Calculated properties

## ScGaGe [Cmmm]
DFT (r2SCAN) results
imaginary part of the interband dielectric function at 3 eV: 19
imaginary part of the interband dielectric function at 5 eV: 8.7

## V₆FeCo [Pm3̄]
DFT (r2SCAN) results
imaginary part of the interband dielectric function at 0.5 eV: 95
imaginary part of the interband dielectric function at 0.75 eV: 88
imaginary part of the interband dielectric function at 1 eV: 69
imaginary part of the interband dielectric function at 1.25 eV: 65
imaginary part of the interband dielectric function at 1.5 eV: 60
imaginary part of the interband dielectric function at 2 eV: 39